DFT results

We ran PBE0-D3(BJ) on the gas-phase reaction Hf(NMe2)3(SMe) → Hf(NMe2)3 + SMe and found that its d(Hf-S) to the leaving ligand in the reactant is 2.468 Å, its total Wiberg-Mayer bond order to the leaving ligand is 0.89, its inverse compliance constant of the breaking bond is 169 N/m, its net Bader charge on the leaving group in the reactant is -0.64 e and its electronic dissociation energy to frozen fragments is 404 kJ mol⁻¹. When the reaction Si-O + HF → Si-F + H-O of one molecule with one Si-O bond in phosphosilicate glass with one P to eight Si (modelled as Si32P4O74) (at one 1.6 Å bond picked as typical, with the attacked Si bonded to 4 O, and the leaving O to 2 Si at an angle of 156° to the bond) is calculated with PBE0-D3(BJ) on r²SCAN+rVV10 geometries (remark: barely checked against measurements; the glass is a bond-switching model; probably about 0.2 eV too low, to judge by coupled cluster on molecules), the TS energy (relative to the isolated molecule and bare glass) is 1.35 eV and the Ea (from the molecule's lowest state next to the bond) is 1.78 eV. When the reaction Si-H + CH3OH → Si-OCH3 + H2 of one molecule with one Si-H bond in SiN:H (amorphous, H content 20 at.%, model Si₄₄N₆₂H₂₆) (one site selected for low TS energy, d(Si–H) = 1.48 Å, attacked Si with 1 H and 3 N neighbors, leaving H with 1 Si) is calculated with r²SCAN+rVV10 (remark: barely checked against measurements; the glass is a bond-switching model; probably about 0.2 eV too low, to judge by coupled cluster on molecules), the TS energy (relative to the isolated molecule and bare glass) is 0.66 eV and the Ea (from the molecule's lowest state next to the bond) is 1.52 eV. We ran r²SCAN-D4//ωB97X-D3(BJ) on the gas-phase dissociative ionization e⁻ + MoCl(OH) → MoCl⁺ + OH + 2 e⁻ (remark: not checked against measurements) and found that its thermodynamic threshold energy at 0 K is 12.31 eV. When the gas-phase reaction Cu2(iPr-amd)2 → 2 Cu(iPr-amd) (iPr-amd: N,N'-diisopropylacetamidinate) is calculated with r²SCAN+rVV10//PBE0-D3(BJ) (remark: not checked against measurements), the enthalpy of dissociation at 298 K is 463.7 kJ mol⁻¹. When a C atom (in a molecule with no bond to the surface; bonded to 2 H, N and C; one of 2 alike) of intact adsorbed SiMe3(NEt2) on (101)-oriented α-cristobalite SiO₂ with a single-silanol surface concentration of 4.9 × 10¹⁴ cm⁻² (adsorbate coverage of 0.61 per nm²) is calculated with PBEsol ΔSCF on r²SCAN+rVV10 geometries (remark: its lab check passed, but had no case like this), the C 1s core-electron binding energy (CEBE) from the adsorbate-free substrate's vacuum level on a scale anchored to one measured line is 291.05 eV. We ran transition-state theory with Eckart tunneling on PW6B95-D3(BJ)//ωB97X-D3(BJ) on the gas-phase ligand exchange Pt(CH3)3Cp + SiH2Cl2 → Pt(CH3)2CpCl + SiH2ClCH3 (remark: not checked against measurements; part of the path wasn't followed, so the barrier may be higher) and found that its log10(k∞/cm³ molecule⁻¹ s⁻¹) at 100 °C is -39.1, its log10(k∞/cm³ molecule⁻¹ s⁻¹) at 200 °C is -34.2, its log10(k∞/cm³ molecule⁻¹ s⁻¹) at 300 °C is -31.0 and its log10(k∞/cm³ molecule⁻¹ s⁻¹) at 400 °C is -28.7. When the gas-phase ligand exchange Ru(MeCp)2 + AlH3 → RuH(MeCp) + AlH2(MeCp) is calculated with transition-state theory with Eckart tunneling on ωB97M-V//ωB97X-D3(BJ) (remark: not checked against measurements; in ωB97M-V at 300 °C it's limited by the products' separation, so only an upper bound), the log10 per-collision reaction probability (HPL, 100 °C) is -34.2, the log10 per-collision reaction probability (HPL, 200 °C) is -26.2, the log10 per-collision reaction probability (HPL, 300 °C) is -20.9 and the log10 per-collision reaction probability (HPL, 400 °C) is -17.2.